compound & space group & case & expt. & theory & result \\
\hline
AuScZn2 & Fm-3m & - & - & vdW-DF-cx & elastic constant C44 79.27 GPa; Poisson's ratio (Hill average) 0.331 \\
Ni4AlAs3 & P-3m1 & P-3m1 order with 12% unlike pairs & - & PBEsol & formation energy -0.35 eV/atom \\
B2 FeCo & - & - & ordered moment = 2.9 μB (for Fe) & PW91 & density of states within about 0.2 eV of the Fermi level 0.738 states/eV per atom; mean Fermi velocity 3.840 10⁵ m/s; spin polarisation near the Fermi level -56.92 %; largest spin moment on one atom 2.776 μB \\
NaAg$_{4}$Sb$_{2}$ & R$\bar{3}$m & - & - & PET-OMat-S (machine-learned potential) & shear modulus (Hill average) 9.21 GPa; Young's modulus (Hill average) 25.41 GPa; elastic constant C11 89.05 GPa; elastic constant C12 53.57 GPa; elastic constant C13 16.40 GPa; elastic constant C33 31.51 GPa \\